K2CuVSe4 (space group Fddd) by DD-r2SCANH with spin-orbit coupling → excess of the least direct gap over the band gap by DD-r2SCANH 0.17 eV